1. trigonal GaIn3Te2Se2 in #156, uniaxial strain ∥ [1-100]: -1.5%: r2SCAN+rVV10 calculated E_g (direct) 0.796 eV
2. cubic perovskite cesium tin iodide, uniaxial strain ∥ [111]: +2.4%: r2SCAN calculated E_g (direct) 0.519 eV